Simulation summary

compound & space group & system & method & remark & energy of formation [eV] \\
\hline
trigonal Al₃RhIr₂Zr₃ & P31m, trigonal & neutral C interstitial defect (Cᵢ), 27-atom supercell, referenced to the pure elements & r2SCAN+SOC & doubtful: it includes the strain energy of another functional's geometry & 0.94 \\
hexagonal Al₂Cu₃Ti & P6₃/mmc, hexagonal & neutral Al antisite on the Cu site (Al_Cu) (11-fold site), 48-atom supercell, referenced to the pure elements & hybrid DFT (HSE06) & doubtful: it includes the strain energy of another functional's geometry & 0.22 \\
Mg2Zn2STe3 & Pm & neutral Zn vacancy (site 2 of 2), 32-atom cell, from the pure elements & DFT-PBEsol & - & 2.68 \\
PdNb2S6 & C2/m & neutral Nb vacancy, 27-atom cell, from the pure elements & hybrid DFT (HSE06) & doubtful: it includes the strain energy of another functional's geometry & 7.12 \\